Computed values

With rev-vdW-DF2//r²SCAN+rVV10, we obtain for the reaction O-AlMe(OiPr)* + NH3 → O-AlMe(NH2)* + iPrOH (co-reactant's ligand exchange; following O-H* + AlMe2(OiPr) → O-AlMe(OiPr)* + CH4; the grafted Al is bonded to one O and one OH of the surface) on (101) face of α-cristobalite (SiO2) bearing 4.9 single silanols (≡Si–OH) per square nanometre (computational cell spanning 1.63 nm^2) (remark: r2SCAN+rVV10 missed its lab check on barriers) an activation energy from the adsorbed state of 0.63 eV, a ΔE‡ relative to separated reactants of -0.15 eV and a ΔE‡_rev (adsorbed products → TS) of 0.02 eV.